Compound; Symmetry; Method; Result
tetragonal Ga2Te3; I41md; r2SCAN+rVV10 shifted to the HSE06 gap; "calculated onset energy in excess of the band gap E_g 0.44 eV; optical absorption edge at 10 μm⁻¹ (direct transitions only) 2.88 eV; direct contribution to the absorption coefficient at 589 nm 1.2 per μm; ideal PCE at 0.5 μm absorber thickness (direct transitions only) 15.6 %"
cubic SnV4S8; F-43m; DFT (r2SCAN); incompressibility 60 GPa